Calculated properties

Q: What does HSE06 on r2SCAN+rVV10 geometries give for GaN:Gd (33.3 cat%), layered hexagonal structure with the layers fixed flat (epitaxially strained to the (0001) plane of the wurtzite phase at +2% biaxial strain, single Ga$_{32}$Gd$_{16}$N$_{48}$ SQS) (remark: not checked against measurements; 4f levels left out)?
A: The valence band offset (this phase's VBM minus the wurtzite film's, aligned on the anions) is 0.49 eV and the E$_{CBM}$ − E$_{CBM}$(wurtzite film), aligned at the anions is 0.09 eV.

Q: What does DD-PBE0 on HSE06 geometries give for an interstitial Cr atom next to Au on a lattice site in diamond cubic Si (charge 0, spin 3/2, about C3v symmetry, nucleus: Au with 4 Si at 2.32 to 2.50 Å and 1 Cr at 2.61 Å, part of the defect, 2.61 Å from the atom with the most spin) (remark: may be spin-contaminated; sensitive to the k-mesh)?
A: The Voronoi atomic spin population ρ is -0.164 electrons.

Q: What does r2SCAN+rVV10 give for a free-standing HfO$_{2}$ slab (parent phase: monoclinic P21/c, orientation: ($\bar{1}$11), cation layers: 6) (clean film with 2 Lu on the Hf sublattice and 1 O vacancy per cell (A = 44 Å²), Lu in the second-outermost cation layer) (remark: not checked against measurements; includes a move of the O vacancy to the surface)?
A: The shortest Lu–V_O distance is 4.69 Å.

Q: What does HISS give for an O-site vacancy next to a Sr-for-Hf substitution in monoclinic HfO$_{2}$ (O site in a shell of 3 Hf, mean radius 2.08 Å, charge states +1 and 0 with net moments of 1 μB and 0 μB respectively) (remark: one charge is never the lowest (negative U))?
A: The ΔQ in the one-dimensional configuration coordinate diagram (+1/0) is 3.47 amu^½ Å and the largest atomic displacement between the +1 and 0 charge states is 0.24 Å.

Q: What does GGA-PBEsol give for the band of the symmetric Ru-F stretch of F bonded to three Ru (3 modes per cell) at the reacting site after the step WF4* → WF3* + F* (earlier: WF6 dissociates at its bond to F, then the fragment gives F to the face) on pristine Ru(0001) (A$_{cell}$ = 1.0 nm²) (remark: not checked against measurements; the product may have lower forms)?
A: The IR band intensity per simulation cell (electric field along the surface normal) is 13 km/mol.

Q: What does r2SCAN+rVV10 give for (Y, W) co-doped monoclinic Hf$_{0.5}$Zr$_{0.5}$O$_{2}$ (P21/c) with 6.25% Y and 3.12% W on the cation sites (σ = 0, single SQS configuration, Zr$_{15}$Hf$_{14}$Y$_{2}$WO$_{64}$) (remark: not checked against measurements)?
A: The B$_{VRH}$ is 169 GPa and the modulus of rigidity (Hill average) is 94 GPa.

Q: What does r2SCAN+rVV10 give for the reaction O-H* + GeCl4 + MeNH2 → O-GeCl3* + MeNH2·HCl (first ligand exchange) on OH-terminated α-cristobalite SiO$_{2}$(101) with 4.9 OH nm⁻² as single silanols (lateral cell size 1.63 nm²) (remark: not checked against measurements)?
A: The co-adsorption energy of both molecules before reaction, negative if bound is -1.41 eV, the final-state energy with the by-product desorbed, referenced to the isolated reactants is -0.51 eV, the reaction energy at the best site found, after byproduct desorption and relative to the separated reactants is -0.61 eV, the E(adsorbed products before desorption) − E(separated reactants) is -1.95 eV and the desorption energy of the gas-phase product is 1.43 eV.

Q: What does RPBE give for NiAl$_{3}$ (space group Pnma, #62) (cementite-type structure, axes c < a < b, in tension along [010], other stresses relaxed) (remark: not checked against measurements; in r2SCAN an instability sets in before the peak)?
A: The nominal tensile strain at the stress maximum is 13.2 %.